{"compound": "RaPbTeO6", "space_group": "P312", "method": "GAM", "remark": "doubtful", "hole effective mass (harmonic mean over directions) [m0]": 7.694}
{"compound": "lutetium bismuth oxide (LuBiO4)", "space_group": "C2/c", "system": "neutral He in an interstitial position, pure-element reservoirs, 24-atom supercell", "method": "r2SCAN", "E_f [eV]": 0.85}
{"compound": "PdIn", "space_group": "Pm-3m", "system": "W substituting for In, 1 in 16", "method": "r2SCAN+SOC", "energy of substitution [eV]": 3.27}
{"compound": "SnSi4C3Ge2", "space_group": "P3m1", "method": "LDA", "DOS near E_F (about ±0.4 eV) [states/eV per atom]": 0.149}
{"compound": "Ta2WCN2", "space_group": "P1", "system": "S replacing N (site 2 of 2), 1/12 substitution", "method": "mBEEF", "DOS near E_F (about ±0.4 eV) [states/eV per atom]": 0.203}
{"compound": "NbW2Mo intermetallic", "system": "(010) surface slab, thickness ≈ 9 Å, indices referred to the ordered cell, V substituted for the outermost Mo", "method": "PBEsol", "DOS near E_F (about ±0.2 eV) [states/eV per atom]": 0.818}
{"compound": "niobium copper silicide (Nb2CuSi2)", "space_group": "Immm", "system": "(100) face, 3.7 Å slab", "method": "HSE06", "remark": "doubtful: it includes the strain energy of another functional's geometry", "surface energy γ [J/m2]": 2.41}
{"compound": "sodium actinium telluride (NaAcTe2)", "space_group": "R-3m", "system": "(11-20) face, 4.7 Å slab", "method": "r2SCAN", "surface energy γ [J/m2]": 0.49}
{"compound": "A15 Nb3Ge", "experiment": "a = 5.174 Å (A15, neutron-irradiated to 3.4e19 n/cm2, order parameter 0.46)", "method": "r2SCAN", "a-axis lattice constant [Å]": 5.147}
{"compound": "Ti8Pb3SiN4", "space_group": "R-3m", "method": "HSE06", "DOS near E_F (about ±0.4 eV) [states/eV per atom]": 0.471, "enthalpy of mixing ΔH_mix from the R-3m end members Ti2PbN and Ti2SiN [meV per atom]": 36.04}
{"compound": "barium iridium oxide (Ba2IrO4)", "space_group": "I4/mmm", "system": "(100) face, 6.0 Å slab", "method": "PBEsol", "E_vac − E_F [eV]": 3.19}
{"compound": "scandium zinc bismuth oxide (ScZn2BiO6)", "space_group": "R3", "system": "Au replacing Zn (site 2 of 2), 1/8 substitution", "method": "PET-OMat-S+D3(BJ) (machine-learned potential)", "energy of substitution [eV]": 4.48}
{"compound": "Sr3Ga2GeSi", "space_group": "C2", "system": "Sb substituting for Ge, 1 in 5", "method": "HSE06", "energy of substitution [eV]": -0.49}
{"compound": "HNiOCl", "space_group": "Cm", "system": "Au replacing Ni, 1/9 substitution", "method": "r2SCAN", "total magnetic moment per cell [Bohr magnetons]": 17, "maximum local spin moment [Bohr magnetons]": 1.630}
{"compound": "AlB3P4", "space_group": "R3m", "system": "Sb replacing P (site 3 of 4), 1/16 substitution", "method": "r2SCAN", "energy of substitution [eV]": 2.55}
{"compound": "CoAu2Zn5", "space_group": "I4/mmm", "system": "(100) surface, 5.9 Å film", "method": "HSE06", "DOS near E_F (about ±0.2 eV) [states/eV per atom]": 0.274}